Computed values

At the PBE level, orthorhombic TiNiSi(010) surface (7.3 Å film) (remark: doubtful: it includes the strain energy of another functional's geometry) shows a surface energy of 2.7 J/m2.